Calculated properties

Ta(CH3O)5(NH)/ε-TaN(10-11) (N-terminated surface) | rev-vdW-DF2 | shortest bond between an Ta atom of the adsorbate and an Ta atom of the surface: 3.21 Å | nearest-neighbour O_ads–Ta_surf distance: 2.11 Å | nearest-neighbour N_ads–Ta_surf distance: 2.08 Å | longest Ta–O bond in the adsorbed species: 2.22 Å | longest C–O bond in the adsorbed species: 1.44 Å | intramolecular Ta–N bond length of the adsorbed species: 2.05 Å